PBEsol run on Hf2ZrS6, sheet, +2% biaxial strain in its plane finished: CBM depth below vacuum = 5.17 eV
PBE run on GeSb2S4, sheet (remark: doubtful) finished: CBM depth below vacuum = 6.01 eV
PBE run on SnGePCl, sheet, +1.5% biaxial strain in its plane finished: CBM depth below vacuum = 4.36 eV
r²SCAN run on HfSSe, sheet finished: CBM depth below vacuum = 5.09 eV
RPBE run on chromic bromide (CrBr3), sheet finished: CBM depth below vacuum = 4.76 eV
r²SCAN run on WMoS4, sheet, +4% biaxial strain in its plane finished: CBM depth below vacuum = 4.89 eV
WC run on PbSnO2, sheet (remark: doubtful) finished: CBM depth below vacuum = 3.12 eV
r²SCAN run on GeSb2Se4, sheet, +1% in-plane uniaxial strain perpendicular to the shortest lattice vector (remark: doubtful) finished: CBM depth below vacuum = 4.73 eV
HSE03 run on GaBCO, sheet (remark: doubtful) finished: CBM depth below vacuum = 4.20 eV
HSE06@PBE run on indium monochloride (InCl), sheet finished: CBM depth below vacuum = 2.23 eV
r²SCAN run on Ge2Bi3SbTe8, sheet finished: CBM depth below vacuum = 4.13 eV
PBE run on HfSeTe, sheet, +3% biaxial strain in its plane finished: CBM depth below vacuum = 4.63 eV
RPBE run on ScSbSeTe2, sheet, εxx = +1%, other strain components zero, x ∥ shortest lattice vector (remark: doubtful) finished: CBM depth below vacuum = 4.75 eV
HSE06 run on WTeSe, sheet finished: CBM depth below vacuum = 3.20 eV
PW91 run on SnBiSbSe4, sheet (remark: doubtful) finished: CBM depth below vacuum = 5.02 eV
rSCAN run on InSe, sheet, +1% uniaxial strain along a shortest lattice vector finished: CBM depth below vacuum = 3.68 eV